{"formula": "gas-phase reaction PH2(NEtMe) → PH + HNEtMe", "xc": "CCSD(T)//PBE0-D3(BJ)", "remark": "not checked against measurements; the products need a change of spin", "activation enthalpy at 298 K (one step) [kJ/mol]": 212.1}
{"formula": "amorphous Ga-Zn oxide (Ga:Zn = 1:5)", "case": "Ga atom (neighbours O at 1.78, 1.81 and 1.89 Å; H at 1.66 Å; nearest metal Zn at 2.82 Å; 1.66 Å from the defect) at an O vacancy holding two H (charge 0; as two H on metals; the missing O was bonded to 2 Ga and 1 Zn; nearest metals Ga at 1.7 Å, Zn at 1.9 Å, Ga at 2.9 Å, Zn at 3.4 Å and Zn at 3.6 Å)", "xc": "r2SCAN meta-GGA", "remark": "such values missed their lab check; a learned potential made the glass; includes a lasting rearrangement of the glass", "quadrupole coupling C_Q of ⁷¹Ga [MHz]": -22.3, "field-gradient asymmetry η": 0.69}
{"formula": "the reaction AlH(acac)* → AlH* + acac* on Al-terminated RuAl(100)", "case": "acac: acetylacetonate", "xc": "harmonic transition-state theory on rev-vdW-DF2", "remark": "this method missed its lab check on barriers; an earlier saddle may be higher; the saddle is mainly another motion than the bond's breaking", "log10 of the forward rate constant in s⁻¹ (200 °C)": -2.5, "log10 of the forward rate constant in s⁻¹ (300 °C)": 0.5, "log10 of the forward rate constant in s⁻¹ (400 °C)": 2.6, "log10 of the backward rate constant in s⁻¹ (300 °C, per site at unit coverages)": 10.6}
{"formula": "fully strained (unrelaxed in-plane) epitaxial Ag layer on Pd(111)", "xc": "RPBE", "remark": "the same calculation in r2SCAN+rVV10 missed its lab check on wetting; the program warned about an electronic state; the slab's magnetism may be an artefact", "energy per atom to add monolayer 1 from the unstrained bulk metal (negative if it wets) [eV]": -0.24, "energy per atom to add monolayer 2 from the unstrained bulk metal [eV]": 0.03, "energy per atom to add monolayer 3 from the unstrained bulk metal [eV]": 0.08, "change in surface energy from the first monolayer, against the bulk metal [J/m²]": -0.56, "binding energy per atom of the first monolayer against free atoms (positive if bound) [eV]": 2.26, "energy per atom to bury the first monolayer under the substrate's top layer [eV]": 0.11}
{"formula": "clean AlN(11-20)", "case": "reaction GaCH3(g) → GaCH3* (adsorption of a growth species), 1.07 nm² cell", "xc": "r2SCAN+rVV10", "change in the cell's outward dipole (with the molecule adsorbed, from the slab before adsorption) [e Å]": 0.17}
{"formula": "a-InGaZnO (In:Ga:Zn = 3:1:2)", "case": "O atom (bonded to 3 In; 1.72 Å from the defect) at interstitial H (charge +1; as a hydroxyl; nearest metals In at 2.4 Å, In at 2.6 Å, In at 2.8 Å, In at 2.9 Å and In at 3.4 Å)", "xc": "HSE06 on r2SCAN geometries", "remark": "such values missed their lab check; a learned potential made the glass", "quadrupole coupling C_Q of ¹⁷O [MHz]": 3.99}
{"formula": "monoclinic La2Ni5B4", "sg": "C2/m, monoclinic", "case": "r2SCAN structure, axes b < c < a", "xc": "r2SCAN meta-GGA", "mean Fermi velocity [×10⁵ m/s]": 3.19}
{"formula": "tetragonal YRh2Si2", "sg": "I4/mmm, tetragonal", "case": "(111) top surface, current in that plane and perpendicular to [1-10], single crystal with fully diffuse surfaces", "xc": "r2SCAN + a Boltzmann size-effect model", "remark": "not checked against measurements; its bulk resistivity comes from a calculation that missed its lab check", "thin-film resistivity at 295 K (5 nm thick) [μΩ cm]": 23.0, "thin-film resistivity at 295 K (10 nm thick) [μΩ cm]": 18.0, "thin-film resistivity at 295 K (20 nm thick) [μΩ cm]": 15.4}